single Ta atom on suspended h-BN monolayer with a tetravacancy centred on one N whose 6 edge atoms are each terminated by one H; RPBE on r²SCAN+rVV10 geometries (remark: the same calculation in r2SCAN+rVV10 missed its lab check; a lower state that displaces an atom of the sheet isn't counted); Eb at the lowest-energy site, relative to the free atom (positive = bound): 0.33 eV; relative energy of the deepest site (zero: adatom on pristine sheet): -0.23 eV
free-standing monolayer 1H-MoS₂ with one Nb_Mo substitutional defect and one adsorbed Li atom; RPBE on r²SCAN+rVV10 geometries (remark: the same calculation in r2SCAN+rVV10 missed its lab check); Eb at the lowest-energy site, relative to the free atom (positive = bound): 3.38 eV; saddle-point energy for permeation relative to the free atom: 2.18 eV; relative energy of the deepest site (zero: adatom on pristine sheet): -1.97 eV; energy at the through-sheet saddle point with respect to an adatom on the defect-free sheet: 3.59 eV
single Au adatom on free-standing monolayer h-BN with an H-terminated six-atom ring vacancy (6 rim atoms, one H each); r²SCAN+rVV10 (remark: this method missed its lab check); Eb at the lowest-energy site, relative to the free atom (positive = bound): 0.69 eV; saddle-point energy for permeation relative to the free atom: 0.03 eV; most favorable site energy measured from bulk gold: 3.13 eV; energy at the through-sheet saddle point with respect to bulk gold: 3.85 eV; relative energy of the deepest site (zero: adatom on pristine sheet): -0.14 eV; energy at the through-sheet saddle point with respect to an adatom on the defect-free sheet: 0.58 eV
one Ag atom on free-standing monolayer 1T-SnS2 with two S vacancies, one in each face and as close as they can be; HSE06+rVV10 on r²SCAN+rVV10 geometries (remark: the same calculation in r2SCAN+rVV10 missed its lab check); Eb at the lowest-energy site, relative to the free atom (positive = bound): 1.95 eV; saddle-point energy for permeation relative to the free atom: -1.31 eV; relative energy of the deepest site (zero: adatom on pristine sheet): -0.42 eV; energy at the through-sheet saddle point with respect to an adatom on the defect-free sheet: 0.22 eV
Y single atom on pristine 1T-phase PtS₂ monolayer, free-standing; r²SCAN+rVV10 (remark: this method missed its lab check); Eb at the lowest-energy site, relative to the free atom (positive = bound): 6.27 eV; saddle-point energy for permeation relative to the free atom: -3.29 eV; most favorable site energy measured from bulk yttrium: -1.94 eV; energy at the through-sheet saddle point with respect to bulk yttrium: 1.04 eV
one Ca atom on free-standing monolayer 1H-MoS2 with two S vacancies, one in each face and as close as they can be; RPBE on r²SCAN+rVV10 geometries (remark: the same calculation in r2SCAN+rVV10 missed its lab check); Eb at the lowest-energy site, relative to the free atom (positive = bound): 2.83 eV; saddle-point energy for permeation relative to the free atom: 3.38 eV; relative energy of the deepest site (zero: adatom on pristine sheet): -2.08 eV; energy at the through-sheet saddle point with respect to an adatom on the defect-free sheet: 4.13 eV
one Pd atom on a free-standing trigonal-prismatic (1H) MoS₂ monolayer missing two adjacent S atoms from its upper face; HSE06+rVV10 on r²SCAN+rVV10 geometries (remark: the same calculation in r2SCAN+rVV10 missed its lab check); Eb at the lowest-energy site, relative to the free atom (positive = bound): 4.08 eV; saddle-point energy for permeation relative to the free atom: 0.42 eV; relative energy of the deepest site (zero: adatom on pristine sheet): -1.93 eV; energy at the through-sheet saddle point with respect to an adatom on the defect-free sheet: 2.58 eV
one Pt atom on free-standing monolayer 1H-WSe2 with two neighbouring empty Se columns; r²SCAN+rVV10 (remark: this method missed its lab check); Eb at the lowest-energy site, relative to the free atom (positive = bound): 5.78 eV; saddle-point energy for permeation relative to the free atom: -5.12 eV; most favorable site energy measured from bulk platinum: 0.33 eV; energy at the through-sheet saddle point with respect to bulk platinum: 0.99 eV; relative energy of the deepest site (zero: adatom on pristine sheet): -3.09 eV; energy at the through-sheet saddle point with respect to an adatom on the defect-free sheet: -2.43 eV
Ir (Fm-3m), Al-C pair (Al on Ir's site and interstitial C), 108-site supercell, 4.33 Å apart, sharing 1 host neighbour, C beside 6 Ir; RPBE on rescaled r²SCAN geometries (remark: not checked against measurements; the interaction reaches far, so further shells and periodic images may matter); binding energy (positive for attraction): 0.066 eV
one S atom on unsupported monolayer graphene containing a six-atom ring vacancy with substitutional O at its 6 edge sites; RPBE-D3(0) on r²SCAN+rVV10 geometries (remark: barely checked against measurements); binding energy Eb at the lowest-energy site (with respect to the isolated atom, positive for binding): 1.71 eV
one Ni atom on free-standing 1H-MoS₂ single layer with one column of S (upper and lower) substituted by O; rev-vdW-DF2 on r²SCAN+rVV10 geometries (remark: the same calculation in r2SCAN+rVV10 missed its lab check; a site away from the opening is lower); Eb at the lowest-energy site, relative to the free atom (positive = bound): 2.96 eV; relative energy of the deepest site (zero: adatom on pristine sheet): 0.46 eV
free-standing monolayer 1H-MoS₂ with one Nb_Mo substitutional defect and one adsorbed Bi atom; RPBE on r²SCAN+rVV10 geometries (remark: the same calculation in r2SCAN+rVV10 missed its lab check); Eb at the lowest-energy site, relative to the free atom (positive = bound): 0.87 eV; saddle-point energy for permeation relative to the free atom: 6.43 eV; relative energy of the deepest site (zero: adatom on pristine sheet): -0.93 eV; energy at the through-sheet saddle point with respect to an adatom on the defect-free sheet: 6.38 eV